DFT results

When TiV5C6 in C2/m is calculated with r2SCAN, the crystal density is 5.71 g cm⁻³, the signed distance to the hull of all other phases (positive above) is 60 meV atom⁻¹, the E_coh is 6.75 eV/atom and the total DOS at the Fermi energy is 0.51 per eV per atom.
We ran r2SCAN on Ca2Th4P5 in R-3m, No. 166 and found that its crystal density is 6.38 g cm⁻³, its signed distance to the hull of all other phases (positive above) is 23 meV atom⁻¹, its E_coh is 5.63 eV/atom and its total DOS at the Fermi energy is 0.48 per eV per atom.
We ran r2SCAN on CuZn2AlSe4 in I-42m, No. 121 and found that its crystal density is 5.04 g cm⁻³, its signed distance to the hull of all other phases (positive above) is -1 meV atom⁻¹ and its E_coh is 3.37 eV/atom.
We ran r2SCAN+rVV10 on Li2In2TeS3 in C2, No. 5 and found that its crystal density is 3.93 g cm⁻³, its signed distance to the hull of all other phases (positive above) is 20 meV atom⁻¹ and its E_coh is 3.54 eV/atom.
When TbFeO3 (terbium orthoferrite) in R3c, No. 161 is calculated with r2SCAN+U, the crystal density is 7.49 g cm⁻³ and the signed distance to the hull of all other phases (positive above) is 53 meV atom⁻¹. In the lab, TbFeO3 (Pnma) shows a density of 7.657 g/cm³ (single crystal, X-ray density, X-ray diffraction).
When W3MoSe8 in P-6m2, No. 187 is calculated with r2SCAN+rVV10, the crystal density is 8.54 g cm⁻³, the signed distance to the hull of all other phases (positive above) is 1 meV atom⁻¹ and the E_coh is 5.03 eV/atom.
We ran r2SCAN+rVV10 on HgCd3Ga4As4S4 in Pm, No. 6 and found that its crystal density is 5.46 g cm⁻³, its signed distance to the hull of all other phases (positive above) is 30 meV atom⁻¹ and its E_coh is 3.13 eV/atom.
We ran r2SCAN+U on NiWO4 (nickel tungstate) in P-1, No. 2 and found that its crystal density is 6.79 g cm⁻³ and its signed distance to the hull of all other phases (positive above) is 51 meV atom⁻¹.
When MgTiAs2O6 in P3m1, No. 156 is calculated with r2SCAN, the crystal density is 3.90 g cm⁻³, the signed distance to the hull of all other phases (positive above) is 119 meV atom⁻¹ and the E_coh is 5.07 eV/atom.
We ran r2SCAN on Ir3Ge2 in Pnma, No. 62 and found that its crystal density is 15.40 g cm⁻³, its signed distance to the hull of all other phases (positive above) is 177 meV atom⁻¹, its E_coh is 5.92 eV/atom and its total DOS at the Fermi energy is 0.47 per eV per atom.
When La3Pd7Au2 in P4/mmm, No. 123 is calculated with r2SCAN+rVV10, the crystal density is 11.45 g cm⁻³, the signed distance to the hull of all other phases (positive above) is 25 meV atom⁻¹, the E_coh is 5.07 eV/atom and the total DOS at the Fermi energy is 0.11 per eV per atom.
We ran r2SCAN on TlPO3 (thallium metaphosphate) in P-42_1c, No. 114 and found that its crystal density is 5.12 g cm⁻³, its signed distance to the hull of all other phases (positive above) is 21 meV atom⁻¹ and its E_coh is 4.76 eV/atom.
When Ti5Ge3 in P63/mcm is calculated with r2SCAN, the crystal density is 5.92 g cm⁻³, the E_coh is 5.12 eV/atom and the total DOS at the Fermi energy is 0.55 per eV per atom.
When ReNiB in Pnma is calculated with r2SCAN, the crystal density is 14.22 g cm⁻³, the signed distance to the hull of all other phases (positive above) is 36 meV atom⁻¹, the E_coh is 6.38 eV/atom and the total DOS at the Fermi energy is 0.46 per eV per atom.
We ran PBEsol on Hf4CN3 in Pmmm, No. 47 and found that its crystal density is 13.72 g cm⁻³, its signed distance to the hull of all other phases (positive above) is 4 meV atom⁻¹ and its total DOS at the Fermi energy is 0.27 per eV per atom.
When Zr2CN in R-3m, No. 166 is calculated with r2SCAN, the crystal density is 6.88 g cm⁻³, the signed distance to the hull of all other phases (positive above) is 8 meV atom⁻¹, the E_coh is 7.47 eV/atom and the total DOS at the Fermi energy is 0.25 per eV per atom.
We ran r2SCAN+rVV10 on Cs3LiMgSe2I2 in I-4m2, No. 119 and found that its crystal density is 4.37 g cm⁻³, its signed distance to the hull of all other phases (positive above) is 5 meV atom⁻¹ and its E_coh is 3.20 eV/atom.
We ran r2SCAN on RuNbN in P4/nmm, No. 129 and found that its crystal density is 9.61 g cm⁻³, its E_coh is 6.53 eV/atom and its total DOS at the Fermi energy is 0.601 per eV per atom.
When HfTi3Ir4GeSb3 in P-42m, No. 111 is calculated with r2SCAN, the crystal density is 11.00 g cm⁻³, the signed distance to the hull of all other phases (positive above) is 43 meV atom⁻¹, the E_coh is 5.92 eV/atom and the total DOS at the Fermi energy is 0.71 per eV per atom.
When indium beta-alumina (InAl11O17) is calculated with r2SCAN, the crystal density is 3.66 g cm⁻³, the signed distance to the hull of all other phases (positive above) is 38 meV atom⁻¹ and the E_coh is 6.26 eV/atom.
When NbMoO2F6 in C2, No. 5 is calculated with r2SCAN+U+rVV10, the crystal density is 4.40 g cm⁻³ and the signed distance to the hull of all other phases (positive above) is 60 meV atom⁻¹.
When C14 VBe2 in P63/mmc is calculated with r2SCAN, the crystal density is 3.94 g cm⁻³, the signed distance to the hull of all other phases (positive above) is -49 meV atom⁻¹, the E_coh is 4.34 eV/atom and the total DOS at the Fermi energy is 0.53 per eV per atom. In the lab, it shows a density of 3.8 g/cm³ (specific gravity).
We ran r2SCAN+rVV10 on SiTe2O8 in P21 and found that its crystal density is 5.87 g cm⁻³, its signed distance to the hull of all other phases (positive above) is 118 meV atom⁻¹ and its E_coh is 4.42 eV/atom.
We ran r2SCAN+U on NiMn(BO3)2 in R-3 and found that its crystal density is 4.49 g cm⁻³ and its signed distance to the hull of all other phases (positive above) is -2 meV atom⁻¹.